Calculated properties

When P interstitial migration in tungsten disilicide [I4/mmm] (via a kick-out step in which P replaces a lattice Si atom) is calculated with RPBE on rescaled r2SCAN geometries (remark: not checked against measurements; reaching this path from the most stable site may cost more), the migration barrier for diffusion along [001] (without zero-point energy) is 0.96 eV and the migration barrier for diffusion along [001] (with zero-point energy from r2SCAN) is 0.94 eV.
When C interstitial migration in iridium oxide [P42/mnm] (in its equilibrium configuration C kicks out a host O atom and occupies its site) is calculated with PBEsol on rescaled r2SCAN geometries (remark: not checked against measurements), the migration barrier for diffusion along [001] (without zero-point energy) is 2.06 eV and the migration barrier for diffusion along [001] (with zero-point energy from r2SCAN) is 2.03 eV.
When He migration by the interstitial mechanism in WC [P-6m2] is calculated with r2SCAN (remark: not checked against measurements), the migration barrier for diffusion along [001] (without zero-point energy) is 1.22 eV and the migration barrier for diffusion along [001] (with zero-point energy) is 1.22 eV.
When Ar interstitial migration in dititanium nitride [P42/mnm] is calculated with PBEsol on rescaled r2SCAN geometries (remark: not checked against measurements; in at least one functional the barrier is too small to resolve), the migration barrier for diffusion along [001] (without zero-point energy) is 0.00 eV and the migration barrier for diffusion along [001] (with zero-point energy from r2SCAN) is -0.01 eV.